{"formula": "Rh2Al3", "sg": "P-3m1, #164", "case": "(0001) slab, 10.2 Å film", "xc": "rev-vdW-DF2", "remark": "doubtful: it includes the strain energy of another functional's geometry", "surface energy [J/m2]": 1.64}
{"formula": "Rb2TiF5", "sg": "Immm", "case": "(010) surface, 9.5 Å film", "xc": "r2SCAN+D3(BJ)-ATM", "surface energy [J/m2]": 0.57}
{"formula": "Tl3ClBr2", "sg": "Immm, #71", "case": "(010) slab, 13.0 Å film", "xc": "PET-OMAD-S (machine-learned potential)", "surface energy [J/m2]": 0.07}
{"formula": "Co3Pt4Ni", "sg": "I4/mmm, #139", "case": "(100) slab, 3.8 Å film", "xc": "HISS", "remark": "doubtful: it includes the strain energy of another functional's geometry", "surface energy [J/m2]": 1.95}
{"formula": "SrHN", "sg": "Cmcm, #63", "case": "(001) slab, 13.6 Å film", "xc": "SevenNet-0 (machine-learned potential)", "surface energy [J/m2]": 0.25}
{"formula": "Pd2Au3Sn2", "sg": "C2/m, #12", "case": "(110) slab, 9.8 Å film", "xc": "r²SCAN", "surface energy [J/m2]": 0.75}
{"formula": "ordered GaAs0.6Sb0.4", "sg": "I-4m2, #119", "case": "(100) slab, 4.1 Å film", "xc": "SevenNet-l3i5 (machine-learned potential)", "surface energy [J/m2]": 0.42}
{"formula": "YHfP2", "sg": "R-3m, #166", "case": "(11-20) slab, 3.8 Å film", "xc": "LDA", "remark": "doubtful: it includes the strain energy of another functional's geometry", "surface energy [J/m2]": 1.59}
{"formula": "Co3Pt5", "sg": "P4/mmm, #123", "case": "(110) slab, 3.8 Å film", "xc": "BEEF-vdW", "remark": "doubtful: it includes the strain energy of another functional's geometry", "surface energy [J/m2]": 2.04}
{"formula": "Pb5CdS6", "sg": "P-3m1, #164", "case": "(10-10) slab, 3.6 Å film", "xc": "HISS+SOC", "remark": "doubtful: it includes the strain energy of another functional's geometry", "surface energy [J/m2]": 0.37}
{"formula": "CaLa2Pt2", "sg": "P4/mbm, #127", "case": "(100) slab, 4.0 Å film", "xc": "HISS+SOC", "remark": "doubtful: it includes the strain energy of another functional's geometry", "surface energy [J/m2]": 0.90}
{"formula": "MgY2Rh3", "sg": "P-3m1, #164", "case": "(10-10) slab, 8.1 Å film", "xc": "r²SCAN", "surface energy [J/m2]": 1.62}
{"formula": "BaTiS4", "sg": "C2/c, #15", "case": "(001) slab, 5.6 Å film", "xc": "r²SCAN", "surface energy [J/m2]": 0.23}
{"formula": "YIrBi", "sg": "P-62m, #189", "case": "(10-10) slab, 19.7 Å film", "xc": "PET-OMat-S (machine-learned potential)", "surface energy [J/m2]": 0.90}
{"formula": "BaTaSe3", "sg": "P63/mmc, #194", "case": "(10-10) slab, 12.3 Å film", "xc": "MACE-MPA-0 (machine-learned potential)", "surface energy [J/m2]": 0.15}
{"formula": "Sc2SnN", "sg": "R-3m, #166", "case": "(11-20) slab, 6.5 Å film", "xc": "PBEsol", "surface energy [J/m2]": 1.63}
{"formula": "MnPtF6", "sg": "R-3, #148", "case": "(10-10) slab, 6.0 Å film", "xc": "PET-OMat-S (machine-learned potential)", "remark": "not the ground state", "surface energy [J/m2]": 0.55}
{"formula": "Tl5BiSe4", "sg": "C2/m", "case": "(010) surface, 4.3 Å film", "xc": "PET-OMat-S (machine-learned potential)", "surface energy [J/m2]": 0.12}
{"formula": "Cd2HgTe3", "sg": "Imm2, #44", "case": "(010) slab, 13.8 Å film", "xc": "LDA", "remark": "doubtful: it includes the strain energy of another functional's geometry", "surface energy [J/m2]": 0.33}
{"formula": "MgSn2Sb2", "sg": "Cmc21", "case": "(100) surface, 7.1 Å film", "xc": "r²SCAN", "surface energy [J/m2]": 0.39}
{"formula": "MgSc4PtCu2", "sg": "R-3m, #166", "case": "(10-10) slab, 6.7 Å film", "xc": "BEEF-vdW", "remark": "doubtful: it includes the strain energy of another functional's geometry", "surface energy [J/m2]": 1.32}
{"formula": "CaIrGaAl", "sg": "C2/m, #12", "case": "(001) slab, 14.2 Å film", "xc": "PBEsol", "surface energy [J/m2]": 1.17}
{"formula": "CoCu3Al", "sg": "I4mm, #107", "case": "(110) slab, 7.5 Å film", "xc": "r²SCAN", "surface energy [J/m2]": 1.57}
{"formula": "Ti3Ni3GeSi2", "sg": "P-62m, #189", "case": "(10-10) slab, 10.5 Å film", "xc": "r²SCAN", "surface energy [J/m2]": 2.77}
{"formula": "beta-Na2ThF6", "case": "(10-10) slab, 15.6 Å film", "xc": "r²SCAN", "surface energy [J/m2]": 0.33}
{"formula": "Ru2NiCu", "sg": "P4/mmm", "case": "(110) surface, 7.2 Å film", "xc": "r²SCAN", "surface energy [J/m2]": 2.67}
{"formula": "Sr2CeIrO6", "sg": "P21/c, #14", "case": "(010) slab, 8.8 Å film", "xc": "r²SCAN", "surface energy [J/m2]": 1.22}
{"formula": "RhIn4", "sg": "P4/mmm, #123", "case": "(001) slab, 12.0 Å film", "xc": "HSE06", "remark": "doubtful: it includes the strain energy of another functional's geometry", "surface energy [J/m2]": 0.58}
{"formula": "LaPt3Sb", "sg": "I4mm, #107", "case": "(100) slab, 10.4 Å film", "xc": "PET-OMat-S (machine-learned potential)", "surface energy [J/m2]": 0.82}
{"formula": "InSnBi", "sg": "P3m1, #156", "case": "(11-20) slab, 3.4 Å film", "xc": "HSE12s", "remark": "doubtful: it includes the strain energy of another functional's geometry", "surface energy [J/m2]": 0.37}
{"formula": "Ba2PtCu", "sg": "R3m, #160", "case": "(11-20) slab, 6.7 Å film", "xc": "r²SCAN", "surface energy [J/m2]": 0.55}
{"formula": "Ta2W", "sg": "P-3m1, #164", "case": "(11-20) slab, 9.1 Å film", "xc": "PET-OMat-S (machine-learned potential)", "surface energy [J/m2]": 2.55}